First-principles data

| compound | space group | theory | remark | E_form [eV atom⁻¹] |
|---|---|---|---|---|
| TiMoCN | I-4m2 | BLYP | doubtful: it includes the strain energy of another functional's geometry | -0.68 |
| Sr4As2BrI | R-3m | DFT-LDA | - | -1.82 |
| Zr3SnSe8 | R-3m | MACE-MPA-0 (machine-learned potential) | doubtful: it includes the strain energy of another functional's geometry | -1.03 |
| MgSn2BiAs | Cmc2_1 | MACE-MPA-0 (machine-learned potential) | - | -0.06 |
| ZrRu4Ga3 | P4/mmm | DFT-LDA | - | -0.46 |
| Mg2NiCu | P4/mmm | PET-OMat-S (machine-learned potential) | - | -0.12 |
| ordered Hf0.5Zr0.5V5 | C2/m | MS1 | doubtful: it includes the strain energy of another functional's geometry | 0.14 |
| HgHI | P1 | optB88-vdW | - | -0.36 |